DFT results

Crystal	Symmetry	Case	Theory	Remark	Electron effective mass [m0]
K$_4$HfZrF$_{12}$	C2, #5	-	PBE	doubtful	7.09
HfZrO4	C2/m	sheet, 1 layer	PBE+D3(BJ)	-	1.45
GeSb$_2$Se$_4$	R3m, #160	-	rev-vdW-DF2	doubtful: the gap is so narrow that the bands may be inverted	0.16
LuGaO3	R3c	-	r²SCAN	-	0.38
beta-Sn$_3$N$_4$	-	-	PBE	doubtful: the gap is so narrow that the bands may be inverted	0.10
TiS$_3$	-	nanosheet	r²SCAN	-	0.63
Ga$_2$Al$_5$PAs$_6$	Cm, #8	-	PBE	-	0.09
Na$_4$InVO$_6$	Cm, #8	-	PBE+U	-	0.87
2H-SnS$_2$	P-3m1, #164	-	PBEsol+D3(BJ)	-	0.32
Sr$_4$AlGa$_3$Si$_4$H$_4$	P3m1, #156	-	PBEsol	doubtful: the gap is so narrow that the bands may be inverted	0.30
Sr$_2$TiPbO$_6$	P4mm, #99	-	PBE	doubtful	1.24
CdZrO$_3$	R3c, #161	-	LDA	-	0.42
TiZr$_2$SiO$_8$	C2/m, #12	-	PBE	-	1.06
In$_2$Al$_2$GaAs$_4$Sb	Cm, #8	-	r²SCAN	-	0.06
Zr8N8Cl6IBr	-	sheet	PBEsol	-	0.31
BiSbI$_6$	R3, #146	-	PBE+D3	-	0.49
Cu$_4$Br$_3$Cl	P-43m, #215	-	r²SCAN	-	0.21
Sr$_4$Zr$_2$SnPbO$_{12}$	P4/m, #83	-	PBEsol	-	0.38
W$_2$S$_3$Te	Pmc2$_1$, #26	-	r²SCAN+D3(BJ)	doubtful	0.53
Y5InN6	C2/m	-	PBE	-	0.29
Mg$_4$ZnO$_5$	Immm, #71	-	PBEsol	-	0.31
Al5PAs4	I-4m2	-	MS2	doubtful	0.33
ScAlGa2O6	Cm	-	PBEsol	-	0.34
Ga3Al2BAsSb5	Cm	-	RPBE	doubtful: the gap is so narrow that the bands may be inverted	0.09
Cs3Cu2AuZr3N6	C222	-	PBE	doubtful: the gap is so narrow that the bands may be inverted	0.26
InGa$_2$Al$_3$P$_6$	Cm, #8	-	r²SCAN	-	0.28
HfPtSSe$_3$	Cm, #8	nanosheet, 1 ML	PBE+D3(BJ)	-	0.39
Zr2SSe3	Cm	sheet, 1 layer	rev-vdW-DF2	-	0.38
Al₂GaInO₆	#155	-	PBE	-	0.28
In$_2$GaAl$_3$N$_6$	P31m, #157	-	PBE+D3	-	0.18
Al2InB3N6	P31m	-	PBEsol	-	0.59
SnPb3F8	Pm-3m	-	PBEsol	-	0.68